DFT results

Within r2SCAN, Oᵢ migration in HfB₂ (P6/mmm, No. 191) (at the top of the highest barrier on the 3D diffusion pathway, 2 B neighboring O) is found to have a lower O vibrational frequency ħω normal to the jump path in a rigid host lattice of 92 meV and an upper local-mode energy ħω_⊥ of oxygen transverse to the path (frozen host) of 102 meV.